DFT results

HSE06 gives MgNiMnO(PO$_{4}$)$_{2}$ [Pnma] a computed band gap of 2.22 eV.
HSE06 predicts that RbCuZrSe$_{2}$S [Cmcm] has a computed band gap of 1.19 eV.
HSE06 gives EuNiN [P4$_{2}$/mmc] a computed band gap of 0.00 eV.
r2SCAN predicts that K$_{2}$PdTe$_{3}$O$_{12}$ [R$\bar{3}$m] has a computed band gap of 1.74 eV.